monoclinic Rb₃InTh₂Te₆ (#12) / r2SCAN+rVV10 / 5f-projected electron count per Th site in the occupied bands 0.6 / centroid of the occupied Th 5f PDOS (E_VBM = 0) -1.87 eV / 5s-projected electron count per Te site in the occupied bands 1.7 / centroid of the occupied Te 5s PDOS (E_VBM = 0) -10.75 eV / 5p-projected electron count per Te site in the occupied bands 4.7 / centroid of the occupied Te 5p PDOS (E_VBM = 0) -2.37 eV